DFT results

Crystal	Symmetry	Method	Formation enthalpy [eV atom⁻¹]
Cd2P2O7	P-1	r2SCAN+rVV10	-2.17
hexagonal Fe<sub>6</sub>Si<sub>2</sub>B	P-62m	r²SCAN	-0.27
orthorhombic Zn<sub>7</sub>Ni<sub>5</sub>Ca	Imm2	r²SCAN	-0.25
tetragonal CdBeSi<sub>2</sub>P<sub>4</sub>	I-4	HSE	-0.31